First-principles data

α-cristobalite SiO2(101) with 4.9 single silanols per nm², O atom (in C9H17HfN2O3; bonded to O and C; accepting an H bond from O) of the adsorbed product of the step O-Hf(C5H5)(NMe2)2* + O3 → O-Hf(NMe2)2(C5H5O3)* (earlier: HfCp(NMe2)3 binds at O-H and loses NMe2 as HNMe2), coverage 0.61 per nm² by r2SCAN ΔSCF on r2SCAN+rVV10 geometries (remark: its lab check passed, but had no case like this; the product may have lower forms) → O 1s initial-state shift vs. the substrate line 1.86 eV
SiO2 on Si(001) under 1.5% biaxial tension, O atom (bonded to 2 Si at 1.63 to 1.68 Å with an angle of 121°; 3.3 Å from the defect's centre; 0.5 Å into the Si from the interface) at a Si dangling bond (backed by three Si, a model of the Pb1 centre) (charge 0; spin moment 1 μB; 1.1 Å into the Si from the interface) in a stack by PBEsol ΔSCF on HSE06 geometries (remark: atoms' shifts narrowly missed their lab check; one small model of the interface; includes this model's interface dipole) → O 1s ΔBE (initial-state part, ref. mean BE inside a-SiO2 without the defect) -0.12 eV, ΔBE(O 1s), final-state component, w.r.t. avg. BE inside defect-free a-SiO2 -1.44 eV
amorphous HfO2 with 6.7 OH per nm², surface O atom (bonded to O and 3 Hf; 4.6 Å below the adsorbate-free surface's top heavy atom; one of 2 alike) beside reacted XeF2 (split into Xe (with no bond to the surface) and 2 × F (on Hf)), coverage 0.84 per nm² by r2SCAN ΔSCF on r2SCAN+rVV10 geometries (remark: its lab check passed, but had no case like this; one small patch, and a learned potential made the glass; other products may be lower) → O 1s initial-state shift vs. the substrate line 2.39 eV
hexagonal La2O3(0001) hydroxylated to 10.0 OH groups/nm², O atom (in CH3O3S; bonded to S, and to 2 La of the surface; accepting an H bond from O) of the adsorbed product of the step OH* + MeSO3H → O3SMe* + H2O, surface concentration Γ = 0.83 nm⁻² by r2SCAN ΔSCF on r2SCAN+rVV10 geometries (remark: not checked against measurements; one of several forms of this termination; the surface is metastable, as it has a lower form; the product may have lower forms) → initial-state part of the O 1s shift (relative to O bonded to S in gaseous MeSO3H) -0.57 eV
amorphous Al2O3 with 7.2 OH per nm², O atom (in a molecule with no bond to the surface; bonded to H and O; accepting an H bond from O, donating an H bond to O; one of 2 alike) of intact adsorbed H2O2, coverage 0.90 per nm² by r2SCAN ΔSCF on r2SCAN+rVV10 geometries (remark: not checked against measurements; one small patch, and a learned potential made the glass; the surface is metastable, as it has a lower form) → initial-state part of the O 1s shift (relative to O bonded to H and O in gaseous H2O2) -0.26 eV